Computed values

hydroxylated monoclinic HfO2(001), with 7.6 bridging OH per nm², after adsorbing 5.7 HCl per nm² (1.05 nm² cell) was studied in r²SCAN+rVV10 (remark: a rebuilt layer, which a real surface needn't reach), where its slab VBM vs. vacuum equals -8.24 eV and its E_CBM − E_vac of the slab equals -4.08 eV.

a-InGaZnO (In:Ga:Zn = 4:1:1) with one O atom replaced by N (O site originally coordinated by four In atoms at 2.05, 2.18, 2.26 and 2.46 Å) was studied in HISS (remark: a learned potential made the glass; not checked against measurements, and a related check on crystals missed; one site in one model), where its O vacancy filling energy relative to ½N2 (q = 0 empty, q = -1 filled, EF at the CBM, negative if exothermic) equals 0.54 eV and its O vacancy filling energy relative to ½N2 (q = +2 empty, q = -1 filled, EF at the CBM, negative if exothermic) equals 0.81 eV.